PBEsol run on TaMn₂B₄ (Immm), P-for-B substitution (3-fold site), site fraction 1/20 finished: substitution energy = 2.6 eV
LDA run on Rb₄OBr₂ (I4/mmm), (100) surface, 8.1-Å-thick slab finished: surface energy = 0.3 J/m2
PBEsol run on Zr₂Ir₃PtSi₄ (P4̄m2), neutral Zr on the Ir site (4-fold site), 40-atom supercell, referenced to the pure elements finished: defect formation energy = 1.4 eV
MACE-MPA-0 (machine-learned potential) run on La2PtN2 (I4/mmm), (001) surface, 12.6 Å film finished: surface energy = 0.9 J/m2
SG4 run on Y2Rh3PdGa4 (C222), La substituting for Y, 1 in 6 finished: density of states within about 0.4 eV of the Fermi level = 0.552 states/eV per atom
r2SCAN+D3(BJ) run on Pd₇SnP₂ (Fmmm), (110) surface, 5.9-Å-thick slab finished: work function = 4.5 eV
r²SCAN run on LiRuO₃ (Pnma), (001) surface, 10.0-Å-thick slab finished: work function = 5.8 eV
r²SCAN run on BeHg3Te2S2 (Cmm2) finished: volume = 27 Å³/atom
HSE06 run on Ti₂GeO₆ (C2/c), Al-for-Ge substitution, site fraction 1/4 finished: computed widest gap near the Fermi level = 4.630 eV, computed gap between filled and empty levels = 0.345 eV, net spin moment of the cell = 1 μB, largest spin moment on one atom = 0.282 μB
PBEsol run on Cu₅Ge (C2/m), (100) surface, 11.4-Å-thick slab finished: surface energy = 1.6 J/m2
PBEsol run on AgSbTe₂ (C2/m), (010) surface, 6.5-Å-thick slab finished: surface energy = 0.5 J/m2
BEEF-vdW run on RuCo₄Ag₃ (P1) finished: density of states within about 0.4 eV of the Fermi level = 1.007 states/eV per atom, spin polarisation near the Fermi level = -53.05 %, largest spin moment on one atom = 1.718 μB